Within r2SCAN meta-GGA, CaNiSnGe2 in #107 is found to have a calculated Eg of 0.00 eV. Sc7Ni2Te2 in #44 (-3% uniaxial strain parallel to [100]) was studied in r2SCAN+rVV10, where its calculated Eg equals 0.00 eV. Within HSE06 hybrid DFT, PbGe2Si5 in #25 (+2.4% uniaxial strain parallel to [001]) is found to have a calculated Eg of 0.27 eV. Within r2SCAN meta-GGA, Sr3Ru2S7 in #139 is found to have a calculated Eg of 0.00 eV. Within DFT (PBEsol), PdPt2AgO6 in #65 (+1.6% isotropic strain within the (001) plane) is found to have a calculated Eg of 0.00 eV. Within DFT (PBEsol), V5C6 in #65 is found to have a calculated Eg of 0.00 eV. Within HSE06 hybrid DFT, Mg2CdSnSe4 in Pmm2 is found to have a calculated Eg of 0.00 eV. Within PBEsol+DMFT, In2CoSn in #216 is found to have a calculated Eg of 0.00 eV. Within rVV10, C4H8N2OS in P21/c (at 2 GPa) is found to have a calculated Eg of 2.62 eV. Within r2SCAN meta-GGA, InSe2 in #1 is found to have a calculated Eg of 0.86 eV. cubic K2SnCl6 in Fm-3m (-1% biaxial strain in the (001) plane) was studied in HSE06@PBE, where its calculated Eg equals 3.71 eV. Within B1WC, RbLiWO4 in P63 (on the lattice of RbLiCrO4) is found to have a calculated Eg of 6.40 eV.